First-principles data

When the recoil ejection of Br from the surface of Br/Si(100) at a coverage of 5.1 nm⁻² (substrate initially bare with p(2×2) buckled dimers) (Br recoil perpendicular to and away from the surface, outermost site, 1 Br–Si surface bond, cell area 1.18 nm², 0 K) is calculated with RPBE on r²SCAN geometries (remark: the same calculation in r2SCAN missed its lab check on differences between elements' cohesive energies), the unrelaxed binding energy of Br (cost of removal as a neutral atom, all atoms fixed) is 3.17 eV. We ran HSE06 on an O vacancy near the SiO2/polar-Al0.25Ga0.75N interfaces (5.6 Å into the a-SiO2 layer from interface 1 with the (0001) metal face of Al0.25Ga0.75N, bonded to 2 Si) (remark: one site in one model) and found that its net spin moment of the cell at charge +1 is 1 μB, its shortest Si-Si distance across the vacancy in charge state +1 is 5.11 Å and its largest Hirshfeld atomic magnetic moment, on Si, in charge state +1 is 0.67 μB. When BH2OCH(CH2N(CH3)2)(CH3)* → BHOCH(CH2N(CH3)2)(CH3)* + H* on the Ni(111) surface is calculated with optB88-vdW//rev-vdW-DF2 (remark: the same calculation in rev-vdW-DF2 missed its lab check; a lower, chelated state may have been missed), the ETS − EIS, with the adsorbed reactant as initial state is 0.03 eV. We ran r²SCAN+rVV10 with HSE06 band edges + a polaron self-interaction correction on a substitutional Na impurity at the Cd site in cubic Mg3CdTe4 [No. 215] (ordered alloy) (remark: spin-orbit coupling matters here, and is left out; not converged with the cell's size; the host's gap may be too narrow; this method missed its lab check) and found that its (-1/0) level relative to the valence band maximum is 0.67 eV and its (-1/0) level's depth below the conduction band minimum is 2.08 eV. When P on Se's site in 2H-WSe2 [P63/mmc] (net spin 1 μB at charge 0 and 0 μB at charge -1) is calculated with HSE06 (remark: from an extrapolated curve; such barriers missed their lab check, and real ones can be far lower), the hole capture barrier Eb (classical, CCD, initial charge state q = -1) is 0.15 eV. When cleavage fracture on a (100) plane decorated with Ga_Mo substitutional defects in cubic molybdenum (Mo) [No. 229] (gallium sheet concentration 2.52/nm², equivalent to 1 in every 4 primitive planar cells, neutral supercell, split at an interlayer distance of 1.58 Å and then relaxed, Ga on the exposed face) is calculated with r2SCAN (remark: r2SCAN probably overstates the clean faces' magnetism), the Ga Bader charge is -0.31 e, the shortest gallium-molybdenum distance is 2.719 Å and the Ga height above the topmost host atom is 0.17 Å. We ran r²SCAN+rVV10//rev-vdW-DF2 on the reaction Cu(dmap)2* → Cu(dmap)* + dmap* on Al-terminated θ-CuAl2(001) precovered with 10.9 O per nm² (1.83 nm² cell, dmap: 1-dimethylamino-2-propoxide) (remark: the same calculation in rev-vdW-DF2 missed its lab check on clean surfaces' barriers; the surface itself rearranges; the layer rearranges into a lower form than its reference; the layer has a lower arrangement that the search missed; the layer rearranges into a higher form than its reference, and a lower one may exist) and found that its transition-state energy relative to the separately adsorbed products is 3.16 eV. We ran HSE06 on a substitutional N impurity at the C site paired with a substitutional P impurity at the C site in 4H-carborundum [No. 186] (global-minimum configuration found for each charge state) (remark: the pair may not be bound; its two charges lie on unlike sites or axes; not checked against measurements) and found that its (+2/+1) charge transition level above the VBM at -1.5% hydrostatic volume change is 2.634 eV, its (+2/+1) charge transition level above the VBM at +1.5% hydrostatic volume change is 2.608 eV, its (+2/+1) charge transition level above the VBM at -2% biaxial strain in the (001) plane is 2.529 eV, its (+2/+1) charge transition level above the VBM at -1% strain under uniaxial stress along [100], most favorable defect orientation is 2.533 eV and its (+2/+1) charge transition level above the VBM at +1% strain under uniaxial stress along [100], most favorable defect orientation is 2.569 eV. We ran HSE06 on a substitutional Hf impurity at the In site paired with a substitutional N impurity at the O site in bixbyite diindium trioxide [No. 206] (global-minimum configuration found for each charge state) (remark: the pair may not be bound; the supercell may bias an open shell's anisotropy; not checked against measurements) and found that its formation enthalpy change ΔHf of the defect (q = +1, EF = E_VBM) at -1.5% hydrostatic volumetric strain is 25 meV, its formation enthalpy change ΔHf of the defect (q = +1, EF = E_VBM) at +1.5% hydrostatic volumetric strain is -24 meV and its change in defect formation energy at +1% strain under uniaxial stress along [110] for charge state +1, most favorable orientation, Fermi level at the VBM is -24 meV. When the etch step (*O)3Si(OCH3) + HF(g) → (*O)3SiF + CH3OH(g) (HF replacing OCH3) on α-SiO2 (cristobalite) (101) functionalized with 4.9 OCH3 groups per nm² (simulation box with 1.63 nm² in-plane area) is calculated with HSE06-D3(BJ)//r²SCAN+rVV10, the lowest unoccupied energy level of the slab relative to vacuum after the reaction step and removal of any gaseous product is -0.60 eV. When an added O atom (bonded to 5 Ti at 2.00 to 2.31 Å; in the electrode's outer plane) at O on N's site (in the electrode's outer plane) in a stack of amorphous ZrO2 between TiN(001) electrodes with 5.2 more O per nm² is calculated with PBEsol ΔSCF on r²SCAN geometries (remark: atoms' shifts narrowly missed their lab check; one small model of the interface; the oxide's binding energies are probably too high), the O 1s BE (vs. EF, calibrated to one measured line) is 530.53 eV. When an O atom (bonded to 2 Ga and 1 Zn; 2.85 Å from the defect) at an O vacancy holding one H (charge +1; as H on metal; the missing O was bonded to 3 Ga; nearest metals Ga at 1.7 Å, Ga at 2.1 Å, Ga at 3.0 Å, Ga at 3.0 Å and Zn at 3.1 Å) in amorphous gallium zinc oxide with an atomic Ga:Zn ratio of 2:1 is calculated with LAK on r²SCAN geometries (remark: such values missed their lab check; a learned potential made the glass), the ¹⁷O NMR quadrupolar coupling parameter C_Q is -4.41 MHz.